Nb6PtAl [Pm-3], neutral Pt-on-Nb antisite, 32-atom cell
functional: BLYP
DOS near E$_{F}$ (about ±0.4 eV): 1.068 states/eV per atom

Hf$_{2}$S$_{3}$Se$_{3}$V [P1, No. 1]
functional: rVV10
DOS near E$_{F}$ (about ±0.4 eV): 0.442 states/eV per atom
DOS spin polarization near E$_{F}$: 74.38 %
maximum local spin moment: 1.155 μB